Calculated properties

- TaVMoRu in F-43m: PET-OMat-S (machine-learned potential) shear modulus (Hill average) 102.8 GPa, Young's modulus (Hill average) 268.3 GPa, elastic constant C11 424.2 GPa, elastic constant C12 132.1 GPa, elastic constant C44 81.01 GPa, Poisson's ratio (Hill average) 0.305
- intermetallic FeGa in P6/mmm: HISS (remark: doubtful) shear modulus (Hill average) 58.68 GPa, Young's modulus (Hill average) 145.6 GPa, elastic constant C11 220.6 GPa, elastic constant C12 54.67 GPa, elastic constant C13 19.61 GPa, elastic constant C33 214.7 GPa